Computed values

formula	space group	case	functional	elastic strain energy [meV per atom]	mean in-plane stress σ_∥ (positive = tensile) [GPa]
PtCoO2	R-3m	+3% biaxial strain in the (10-10) plane	PET-OMat-S (machine-learned potential)	26.20	12.68
2H-GaAs	-	ε_biax = -3% in the (11-20) plane	GFN1-xTB (tight binding)	14.83	-3.298